Simulation summary

Within DFT-r2SCAN, Sb substituting for Si (site 2 of 2) in TaTi3Si4 (Pmmm) (1 in 16) (remark: doubtful: it includes the strain energy of another functional's geometry) is found to have a substitution energy of 1.00 eV.
A Zn_Ga center in GaAl2N3 (P6_3mc) (1 in 8) was studied in RPBE+D3 (remark: doubtful: it includes the strain energy of another functional's geometry), where its substitution energy equals 2.04 eV.
A W_Hf center in cubic Laves phase HfZn2 (1 in 8) was studied in DFT-r2SCAN, where its substitution energy equals 0.86 eV.
Mg substituting for In (site 1 of 2) in InGa2N3 (P3m1) (1 in 6) was studied in MACE-MPA-0 (machine-learned potential), where its substitution energy equals -1.39 eV.
A Sb_C center (site 2 of 2) in GeC3O8 (C2) (1 in 6) was studied in MACE-MPA-0 (machine-learned potential), where its substitution energy equals -1.50 eV.
A Ge_In center in InBSb2 (P-4m2) (1 in 8) was studied in DFT-r2SCAN, where its substitution energy equals 0.73 eV.
An As_C center in CSi5 (C2/m) (1 in 6) was studied in DFT-r2SCAN, where its substitution energy equals -0.79 eV.
Within DFT-PBEsol, a Mg_Cd center (12-fold site) in KCd13 (Fm-3c) (1 in 26) is found to have a substitution energy of -0.24 eV.
P substituting for Se in WSSe (P-3m1) (1 in 8) was studied in PET-OMAD-S+D3(BJ) (machine-learned potential), where its substitution energy equals 0.71 eV.
A P_Ge center (site 2 of 2) in SnSi4C3Ge2 (Cm) (1 in 6) was studied in PET-OMat-S (machine-learned potential), where its substitution energy equals -0.97 eV.
A Br_S center in SrS2 (I4/mcm) (1 in 16) was studied in DFT-r2SCAN, where its substitution energy equals 0.41 eV.
Within DFT (LDA), a Cd_In center in ordered In0.5Ga0.5Sb0.5As0.5 (R3m) (1 in 7) (remark: doubtful) is found to have a substitution energy of 0.37 eV.